## Ge(100)-(2×1):SH,H with one SH and one H per dimer and the SH groups aligned along one side of the row, reaction S-H* + Si2Cl6 → S-Si(SiCl3)Cl2* + HCl (first ligand exchange; SiCl3 = trichlorosilyl), 1.28 nm² supercell
r2SCAN+rVV10 results
d(Si-S) of the new bond, product: 2.10 Å